DFT results

* a-GeO2, one N2 molecule, at one cell's lowest site, centred 2.77 Å from the nearest atom of the undisturbed glass, closest contact N to O 2.85 Å: rev-vdW-DF2 on r2SCAN+rVV10 geometries (remark: not checked against measurements; a learned potential made the glass) solution energy E_sol (gas-phase reference, negative = bound) -0.23 eV
* Mo3Al (Pm-3n), substitutional Pd impurity at the Mo site, rich limits set by the pure elements or spontaneous vacancies, ignoring other compounds: optB86b-vdW on r2SCAN geometries (remark: not checked against measurements) solution energy of Pd under Mo-rich conditions, relative to bulk Pd 0.85 eV, solution energy of Pd under Al-rich conditions, relative to bulk Pd 0.55 eV
* an extra Ag atom in amorphous sp²-bonded BN, charge -1, Fermi level at mid-gap, mean over cells' lowest sites: DD-PBE0 on r2SCAN geometries (remark: not checked against measurements; the glass is a bond-switching model; the guest binds to a flaw of the glass in some cells; the glass settled further in some cells) E_sol (ref. free Ag atom) -0.18 eV
* Pd2Si (P-62m), substitutional Mn impurity at the Pd site, the lowest of the inequivalent sites: r2SCAN (remark: not checked against measurements) solution energy of Mn relative to bulk Mn and bulk Pd 0.43 eV